r²SCAN run on hexagonal Hf3CoCu2Al3 intermetallic [P-62m] finished: Bader volume averaged over Hf sites = 14.8 Å^3, Bader volume averaged over Co sites = 25.1 Å^3, Bader volume averaged over Cu sites = 22.0 Å^3, Bader volume averaged over Al sites = 9.6 Å^3
r²SCAN run on orthorhombic dicobalt nitride (Co2N) [Cmmm] finished: Bader volume averaged over Co sites = 10.0 Å^3, Bader volume averaged over N sites = 8.1 Å^3